formula & symmetry & system & theory & remark & result \\
\hline
TaW3 & Fm-3m & dilute Zr solute & r²SCAN & it replaces Ta; with a chemical potential of -0.29 eV for the replaced atom & enthalpy of dissolution of the solute from its elemental form 0.56 eV \\
monoclinic Ba$_2$Mg$_3$F$_{10}$ & C2/m & O$_\text{F}$, Wyckoff 4i, at 0.37 0 0.26 in direct coordinates & r²SCAN with HSE06 band edges & - & full width at half maximum of the emission band at room temperature for electron capture at charge 0 0.80 eV \\